Simulation summary

Calculations on Hg2TcBr8 [C2/m] with r2SCAN+rVV10 yield an average electron effective mass of 17.00 m_0.
Calculations on Ca3VI8 [R-3m] with r2SCAN+U+rVV10 yield an average electron effective mass of 2.40 m_0.
With r2SCAN+rVV10, we obtain for RbHg₂F [#63] an average electron effective mass of 0.40 m_0.
With DFT-r2SCAN, we obtain for Be4B6O12Se [I-43m] an average electron effective mass of 0.74 m_0.
With r2SCAN+rVV10, we obtain for Cs₂AsH [#63] an average electron effective mass of 0.34 m_0.
With r2SCAN+rVV10, we obtain for Cs₂Y₂US₆ [#12] an average electron effective mass of 30.00 m_0.
With r2SCAN+rVV10, we obtain for C₃₂H₃₀Ag₂N₄O₈ [#2] an average electron effective mass of 1.80 m_0.
With DFT-r2SCAN, we obtain for CuIn2F8 [C2/m] an average electron effective mass of 6.60 m_0.